Computed values

| Crystal | Symmetry | Case | Theory | Result | measured |
|---|---|---|---|---|---|
| Ti | Fm-3m | - | DFT (PBE) | bulk modulus 110 GPa | Ti (P63/mmc): bulk modulus = 105.1 GPa (300 K) |
| Zr2GeSiO8 | P3 | -0.75% uniaxial strain along [11-20] | PBE+SOC | calculated band gap Eg 4.9 eV | - |
| MnCoPdNi intermetallic | Pmm2 | +1% equibiaxial strain in (010) | WC | magnetic moment 1.5 μB per atom | - |
| ordered MoVS3.5Se0.5 | Pm | [001] axis strained uniaxially by -2% | r²SCAN+rVV10 | density of states N(E) averaged over approximately EF ± 0.4 eV 0.186 states/eV per atom; near-EF spin polarization -41.55 %; maximum local spin moment 0.943 μB | - |
| CuPt-ordered Ga0.5Al0.5As | - | under 0.5 GPa | DFT (PBEsol) | calculated smallest valence-to-conduction band gap at the same k-point 0.648 eV | - |
| PdNiGeSi | P2_1/m | +4.5% equibiaxial strain in (001) | DFT (PBE) | distance from palladium to the furthest atom in its first coordination sphere 2.983 Å; ε⊥ (normal to the (001) plane) -5.311 % | - |
| ordered Cd0.5Zn0.5I2 | - | 2D form | PBE+U | calculated smallest valence-to-conduction band gap at the same k-point 2.356 eV | - |
| nickel gold antimonide Ni2AuSb | Fm-3m | - | DFT (PBEsol) | volume per atom 15 A^3/atom | - |
| ordered Hf0.5Ti0.5VSi4 | Cm | - | DFT (PBEsol) | volume per atom 14 A^3/atom | - |
| VSeTe | - | 2D form, under an in-plane biaxial strain of +1% | r2SCAN meta-GGA | maximum local spin moment 1.238 μB | - |
| TiRh intermetallic | P4/mmm | +1.2% equibiaxial strain in (001) | PW91 | density of states N(E) averaged over approximately EF ± 0.2 eV 1.300 states/eV per atom; ⟨vF⟩ 3.436 10⁵ m/s; mean in-plane stress (negative in compression) 1.455 GPa | - |
| ordered In0.5Ga0.5S0.5Se0.5 | R3m | - | RPBE | calculated smallest valence-to-conduction band gap at the same k-point 1.003 eV | - |